Calculated properties

## Sn3Si4C5Ge2 in Cm, #8, under biaxial strain of -1.6% in the (001) plane
DFT (PBEsol) results
a-axis length: 13.04 angstrom
lattice parameter b: 3.118 angstrom
lattice parameter c: 10.15 angstrom
mass per unit volume: 5.422 g cm⁻³
average distance from each atom to its closest neighbor: 2.030 angstrom
smallest first-neighbour distance of carbon: 1.830 angstrom

## Ba3SrNb2O9 in P-3m1, #164, +2% [0001] uniaxial strain
DFT (PBEsol) results
a-axis length: 5.888 angstrom
lattice parameter c: 7.813 angstrom
mass per unit volume: 5.871 g cm⁻³
average distance from each atom to its closest neighbor: 2.162 angstrom
smallest first-neighbour distance of strontium: 2.406 angstrom
maximum distance from Sr to its first-shell neighbors: 2.406 angstrom

## In3GaP4 in P-4m2, -0.8% biaxial strain in the (001) plane
DFT (PBE) results
a-axis length: 4.095 angstrom
lattice parameter c: 11.82 angstrom
mass per unit volume: 4.509 g cm⁻³
average distance from each atom to its closest neighbor: 2.508 angstrom
smallest first-neighbour distance of phosphorus: 2.428 angstrom
maximum distance from P to its first-shell neighbors: 2.563 angstrom

## Si5Ge3Sn2 in R3m, #160, under an applied pressure of 2 GPa
DFT (PBEsol) results
a-axis length: 3.948 angstrom
lattice parameter c: 50.07 angstrom
mass per unit volume: 4.392 g cm⁻³
average distance from each atom to its closest neighbor: 2.415 angstrom
smallest first-neighbour distance of germanium: 2.376 angstrom
maximum distance from Ge to its first-shell neighbors: 2.609 angstrom

## CaZrPd4P4 in C2/m, #12, under biaxial strain of -0.5% in the (100) plane
r2SCAN meta-GGA results
a-axis length: 10.75 angstrom
lattice parameter b: 3.987 angstrom
lattice parameter c: 8.046 angstrom
mass per unit volume: 7.063 g cm⁻³
average distance from each atom to its closest neighbor: 2.426 angstrom
smallest first-neighbour distance of calcium: 3.080 angstrom

## CaPbTi2O6 in P4mm, #99, -1.2% [110] uniaxial strain
DFT (PBEsol) results
a-axis length: 3.828 angstrom
lattice parameter c: 8.229 angstrom
mass per unit volume: 6.047 g cm⁻³
average distance from each atom to its closest neighbor: 1.987 angstrom
smallest first-neighbour distance of lead: 2.545 angstrom
maximum distance from Pb to its first-shell neighbors: 2.754 angstrom

## BaLaScO4 in I4mm
DFT (PBEsol) results
a-axis length: 4.049 angstrom
lattice parameter c: 12.81 angstrom
mass per unit volume: 6.093 g cm⁻³
average distance from each atom to its closest neighbor: 2.179 angstrom

## PbSiCSn in P3m1, #156
rev-vdW-DF2 results
a-axis length: 3.283 angstrom
lattice parameter c: 26.06 angstrom
mass per unit volume: 7.496 g cm⁻³
average distance from each atom to its closest neighbor: 2.453 angstrom
smallest first-neighbour distance of carbon: 1.941 angstrom
maximum distance from C to its first-shell neighbors: 2.211 angstrom

## Tm2Fe2CoGa9 in Cmcm, #63
DFT (PBE) results
a-axis length: 12.74 angstrom
lattice parameter b: 7.328 angstrom
lattice parameter c: 9.480 angstrom

## YCo4Si in P-6m2, #187
DFT (PBE) results
a-axis length: 5.054 angstrom
lattice parameter c: 3.721 angstrom
mass per unit volume: 7.117 g cm⁻³
average distance from each atom to its closest neighbor: 2.456 angstrom

## Ga4Al4N7As in Pm, #6, +1.6% [100] uniaxial strain
DFT (PBE) results
a-axis length: 5.780 angstrom
lattice parameter b: 3.229 angstrom
lattice parameter c: 10.93 angstrom
mass per unit volume: 4.619 g cm⁻³
average distance from each atom to its closest neighbor: 1.964 angstrom
smallest first-neighbour distance of nitrogen: 1.868 angstrom

## HfZr2TiN4 in Pmm2, #25, under biaxial strain of -1.5% in the (001) plane
r2SCAN meta-GGA results
a-axis length: 3.127 angstrom
lattice parameter b: 4.434 angstrom
lattice parameter c: 6.424 angstrom
mass per unit volume: 8.664 g cm⁻³
average distance from each atom to its closest neighbor: 2.196 angstrom
smallest first-neighbour distance of titanium: 2.172 angstrom

## SnGeSe2 in P21/m, #11
rev-vdW-DF2 results
a-axis length: 4.425 angstrom
lattice parameter b: 4.049 angstrom
lattice parameter c: 11.43 angstrom
mass per unit volume: 5.665 g cm⁻³
average distance from each atom to its closest neighbor: 2.653 angstrom
lattice parameter β (conventional cell): 90.77 degrees

## LiLa2FeO6 in R-3, #148
r2SCAN meta-GGA results
a-axis length: 5.451 angstrom
lattice parameter c: 13.08 angstrom
mass per unit volume: 6.462 g cm⁻³
average distance from each atom to its closest neighbor: 1.986 angstrom
smallest first-neighbour distance of oxygen: 1.846 angstrom
maximum distance from O to its first-shell neighbors: 2.020 angstrom

## CrMoCN in P3m1, #156, under biaxial strain of -1% in the (0001) plane
DFT (PBEsol) results
a-axis length: 2.944 angstrom
lattice parameter c: 5.748 angstrom
mass per unit volume: 6.697 g cm⁻³
average distance from each atom to its closest neighbor: 1.870 angstrom
smallest first-neighbour distance of chromium: 1.812 angstrom
maximum distance from Cr to its first-shell neighbors: 1.885 angstrom

## HfZrNbN3 in I4mm, #107, under biaxial strain of +1.6% in the (001) plane
DFT (PBEsol) results
a-axis length: 3.214 angstrom
lattice parameter c: 13.38 angstrom
mass per unit volume: 9.717 g cm⁻³
average distance from each atom to its closest neighbor: 2.201 angstrom
smallest first-neighbour distance of nitrogen: 2.140 angstrom
maximum distance from N to its first-shell neighbors: 2.319 angstrom